DFT results

## B1 lithium chloride (110), d_slab = 12.6 Å
rSCAN results
remark: doubtful: it includes the strain energy of another functional's geometry
surface energy per unit area: 0.39 J/m^2

## Pb3SSeTe (P3m1), Bi substituting for Te, 1 in 4
SCAN results
remark: doubtful: it includes the strain energy of another functional's geometry
energy of substitution: 1.57 eV